Zr3Sc6SO2 (C2/m, #12), +2.25% [001]/[010] shear strain by HSE06 hybrid DFT => theoretical band-gap energy 0.0 eV